First-principles data

Calculations on the reaction BH* → B* + H* (decomposition of an adsorbed fragment; the group's H moves to a surface Ge atom that is bonded to its site) bridging neighbouring atoms of two dimers in one row (Ge and Ge) on Ge(001) 2×1 surface without co-adsorbates (2.56 nm² cell) with transition-state theory on rev-vdW-DF2//r²SCAN+rVV10 (remark: r2SCAN+rVV10 missed its lab check on barriers; a higher saddle may lie on the way; other bonds change too; the surface rearranged as it relaxed) yield a log10 of the rate constant of crossing the barrier in s⁻¹ (300 °C) of -2.3, a log10 of the rate constant of crossing the barrier in s⁻¹ (400 °C) of 0.1 and a log10 of the rate constant of crossing the barrier in s⁻¹ (500 °C) of 1.8.

Calculations on F on O's site in amorphous InGaZnO4 of low density (5.24 g/cm³) (charge -1, as a fluoride ion, with two electrons trapped near it, with F bonded to Ga at 1.88 Å, Zn at 2.02 Å, Zn at 2.37 Å) with r2SCAN meta-GGA (remark: a learned potential made the glass; in a larger cell the conduction band may take its electrons) yield a highest harmonic wavenumber of the defect's atoms, with the host held of 465 cm-1 and a Bader charge of that F of -0.80 e.

Calculations on one Al atom on free-standing pristine monolayer GaS (where it lands, in a periodic sheet of 64 atoms) with r²SCAN+rVV10 yield a highest filled level relative to the vacuum (on the atom's side) of -4.11 eV and a lowest empty level relative to the vacuum (on the atom's side) of -3.67 eV.

Calculations on SrZnSi in No. 194 (r2SCAN structure) with LAK + Boltzmann transport with a constant relaxation time (remark: the same calculation in r2SCAN missed its lab check on Hall coefficients for a constant mean free path; the mean Hall coefficient's sign depends on the scattering that is assumed; may not be converged; so anisotropic that a polycrystal's value can lie far from the mean) yield an ordinary weak-field Hall coefficient at 295 K (negative if electron-like) (field along a) of 70.7 ×10⁻¹⁰ m³/C, an ordinary weak-field Hall coefficient at 295 K (negative if electron-like) (field along c) of 147 ×10⁻¹⁰ m³/C and an ordinary weak-field Hall coefficient at 295 K (negative if electron-like) (averaged over directions) of 96.1 ×10⁻¹⁰ m³/C.

With RPBE on rescaled PBEsol geometries, we obtain for cleavage through a sheet of S on Co sites in the (0001) plane of Co in No. 194 (4.78 S per nm² or 1 per 4 primitive cells of the plane, neutral cell, cut between atomic planes 1.98 Å apart) (remark: the same calculation in PBEsol missed its lab check) a change in the relaxed work of separation per S atom (its segregation energy from the crystal to the new surface, negative if it embrittles) of -2.00 eV and a relative change in the relaxed work of separation (from the pure crystal's) of -38.5 %.

Calculations on an O atom (neighbours Ga at 1.87 Å (which has 4 O), Ga at 1.98 Å (5 O), Ga at 2.10 Å (6 O); 3.21 Å from the defect) at an O vacancy (charge +1; the missing O was bonded to 3 Ga; nearest metals Ga at 1.9 Å, Ga at 2.4 Å, Ga at 3.0 Å, Ga at 3.2 Å and Ga at 3.7 Å) in amorphous Ga₂O₃ (a-Ga₂O₃) with LAK on r²SCAN geometries (remark: a learned potential made the glass; this form is never the stable one in HSE06) yield a net s spin on the atom (in its PAW sphere) of 0.006 electrons and a net p spin on the atom (in its PAW sphere) of 0.047 electrons.

Calculations on gaseous IrCl3(OH) (name: trichloro(hydroxo)iridium) with binary-encounter-Bethe (BEB) theory on Hartree-Fock orbitals with an ωB97M-V threshold (remark: not checked against measurements; its ionization threshold is unsure; Hartree-Fock's electronic state may differ from DFT's) yield a peak total electron-impact ionization cross section of 14.5 Å² and an electron energy at the peak of the ionization cross section of 80 eV.

With ωB97M-V//ωB97X-D3(BJ), we obtain for the gas-phase dissociation SbCl2(OEt)⁻ → SbCl(OEt) + Cl⁻ (remark: not checked against measurements) a dissociation energy at 0 K of 1.45 eV.

Calculations on amorphous indium gallium oxide (1:2 In:Ga) with one O replaced by N (at an O site originally bonded to Ga at 1.88 Å, Ga at 1.94 Å, Ga at 2.03 Å, Ga at 2.07 Å) with HSE06 (relaxed in HSE06) (remark: a learned potential made the glass; not checked against measurements, and a related check on crystals missed; the RPA puts such levels lower in energy; one site in one model) yield a transition level below conduction band (+1/-1) of 1.06 eV.

With r²SCAN with HSE06 band edges, we obtain for a Pd-on-Si substitution (Pd_Si) in β-Si₃N₄ in No. 176 (remark: less sure for a partly filled d or f shell; the host's gap may be too narrow) a transition level above valence band (+1/0) of 0.76 eV, a transition level below conduction band (+1/0) of 5.00 eV, a transition level above valence band (0/-1) of 1.77 eV, a transition level below conduction band (0/-1) of 4.00 eV, a transition level above valence band (-1/-2) of 2.99 eV and a transition level below conduction band (-1/-2) of 2.78 eV.

Calculations on CH₂CCCHCHCHCO* dissociation into CH₂CCCHCHCH* and CO* on Rh(211) with RPBE//rev-vdW-DF2 (remark: not checked against measurements) yield a reaction energy (each species adsorbed separately) of -0.75 eV.

Calculations on gaseous InMe(PH3) (name: methyl(phosphine)indium) with ωB97X-D3(BJ) yield a In-C distance of 2.253 Å, a In-P distance of 3.210 Å and a C-In-P angle of 73 degrees.